Simulation summary

At the rev-vdW-DF2 level, the reaction AlHI2* → AlHI* + I* on Al/Rh-terminated RhAl(110) shows an aluminum-iodine distance in the activated complex (bond being broken) of 3.98 Å, a TS imaginary mode frequency with a frozen slab (absolute value) of 4 cm-1, a net QTAIM charge on the adsorbate in the transition state of 0.36 e and a ZPE correction to Ea,fwd of -0.01 eV.
According to rev-vdW-DF2, the reaction AlI* → Al* + I* on Al/Co-terminated CoAl(110) (remark: an earlier saddle may be higher) has an aluminum-iodine distance in the activated complex (bond being broken) of 3.96 Å, a TS imaginary mode frequency with a frozen slab (absolute value) of 23 cm-1, a net QTAIM charge on the adsorbate in the transition state of 0.41 e and a ZPE correction to Ea,fwd of -0.01 eV.
At the rev-vdW-DF2 level, the reaction AlF2I* → AlF2* + I* on Al-terminated Al3Ti(110) shows an aluminum-iodine distance in the activated complex (bond being broken) of 3.12 Å, a TS imaginary mode frequency with a frozen slab (absolute value) of 32 cm-1, a net QTAIM charge on the adsorbate in the transition state of -1.22 e and a ZPE correction to Ea,fwd of -0.01 eV.
According to rev-vdW-DF2, AlFI2* dissociation to AlFI* + I* on the NiAl(110) surface exposing both Al and Ni has an aluminum-iodine distance in the activated complex (bond being broken) of 4.00 Å, a TS imaginary mode frequency with a frozen slab (absolute value) of 20 cm-1, a net QTAIM charge on the adsorbate in the transition state of -0.32 e and a ZPE correction to Ea,fwd of 0.00 eV.
According to rev-vdW-DF2, surface decomposition of AlH3I* to AlH3* + I* on the Al termination of θ-CuAl2(001) has an aluminum-iodine distance in the activated complex (bond being broken) of 4.14 Å, a TS imaginary mode frequency with a frozen slab (absolute value) of 22 cm-1 and a ZPE correction to Ea,fwd of -0.03 eV.
At the rev-vdW-DF2 level, AlFI3* -> AlFI2* + I* on γ-TiAl(110) with Al termination shows an aluminum-iodine distance in the activated complex (bond being broken) of 2.72 Å, a TS imaginary mode frequency with a frozen slab (absolute value) of 58 cm-1, a net QTAIM charge on the adsorbate in the transition state of -1.03 e and a ZPE correction to Ea,fwd of -0.01 eV.
At the rev-vdW-DF2 level, the reaction AlI3* → AlI2* + I* on Al-terminated Al3Ta(110) shows an aluminum-iodine distance in the activated complex (bond being broken) of 4.80 Å, a TS imaginary mode frequency with a frozen slab (absolute value) of 17 cm-1, a net QTAIM charge on the adsorbate in the transition state of -1.08 e and a ZPE correction to Ea,fwd of 0.00 eV.
At the rev-vdW-DF2 level, AlI4* dissociation to AlI3* + I* on the Al3Sc(111) surface exposing both Al and Sc (remark: further bonds break past the saddle) shows an aluminum-iodine distance in the activated complex (bond being broken) of 2.77 Å, a TS imaginary mode frequency with a frozen slab (absolute value) of 49 cm-1, a net QTAIM charge on the adsorbate in the transition state of -0.90 e and a ZPE correction to Ea,fwd of -0.01 eV.